Formula, Symmetry, Method, Remark, Result
In₃PaPb₂Te₆, No. 12, r2SCAN+rVV10, -, computed minimum direct energy gap 0.53 eV; computed E_g^SOC 0.40 eV
CaGe₂O₆V, No. 15, HSE06, -, computed minimum direct energy gap 1.59 eV
C₉H₂₁P, No. 2, r2SCAN+rVV10, -, computed minimum direct energy gap 4.96 eV
PrGdH2Br4, P-6m2, HSE06, 4f levels left out, computed minimum direct energy gap 4.57 eV
Ce₂O₆RaSr, No. 11, r2SCAN, -, computed minimum direct energy gap 2.45 eV; computed E_g^SOC 2.23 eV
Cd₂Fr₂STe₂, No. 12, r2SCAN+rVV10, -, computed minimum direct energy gap 1.89 eV; computed E_g^SOC 1.73 eV; computed minimum direct band gap with spin-orbit coupling 1.73 eV
MgO₈Pu₂, No. 12, HSE06, -, computed minimum direct energy gap 3.16 eV
C₁₃H₁₈BrNO₂S, No. 2, r2SCAN+rVV10, -, computed minimum direct energy gap 4.23 eV
C12H18Cl4N2OZn, P-1, HSE06, -, computed minimum direct energy gap 5.44 eV; computed E_g^SOC 5.40 eV
Al₂As₃In, No. 9, GW (G0W0@r2SCAN), -, computed minimum direct energy gap 2.25 eV; Z_VBM 0.78; quasi-particle pole strength at the conduction band bottom 0.79; computed E_g^SOC 2.15 eV; computed minimum direct band gap with spin-orbit coupling 2.15 eV
MnO₆PdPt, No. 163, HSE06, -, computed minimum direct energy gap 1.30 eV; computed E_g^SOC 1.11 eV
B₂CaH₁₆N₄, No. 12, HSE06, -, computed minimum direct energy gap 7.32 eV; computed E_g^SOC 7.24 eV
Ag₂HO₉P₃, No. 2, HSE06, -, computed minimum direct energy gap 3.99 eV; computed E_g^SOC 3.90 eV
BaLa₂O₄, No. 63, HSE06, -, computed minimum direct energy gap 4.06 eV; computed E_g^SOC 4.00 eV
Ti3Sn2V(PO4)6, R3, HSE06, -, computed minimum direct energy gap 1.65 eV; computed E_g^SOC 1.63 eV
C₁₆H₁₈O₂, No. 43, r2SCAN+rVV10, -, computed minimum direct energy gap 3.58 eV
FrMgPO₄·6H₂O, No. 216, HSE06, -, computed minimum direct energy gap 6.31 eV; computed E_g^SOC 6.29 eV; computed minimum direct band gap with spin-orbit coupling 6.31 eV
Ca₂MnO₆Sb, No. 2, HSE06, -, computed minimum direct energy gap 2.48 eV; computed E_g^SOC 2.38 eV
Cl₂ITi, No. 38, HSE06, -, computed minimum direct energy gap 2.40 eV; computed E_g^SOC 2.35 eV
C₉H₁₅F₃O₃, No. 173, HSE06, -, computed minimum direct energy gap 6.63 eV; computed E_g^SOC 6.46 eV
VF3·3H2O, R3m, HSE06, -, computed minimum direct energy gap 3.96 eV
BBr₃P₄S₃, No. 11, HSE06, -, computed minimum direct energy gap 3.53 eV; computed E_g^SOC 3.50 eV
Se₅Y₂Zr, No. 63, HSE06, -, computed minimum direct energy gap 2.00 eV; computed E_g^SOC 1.81 eV
TlCaCo2Br8, P-1, r2SCAN+U+rVV10, -, computed minimum direct energy gap 0.19 eV; computed E_g^SOC 0.17 eV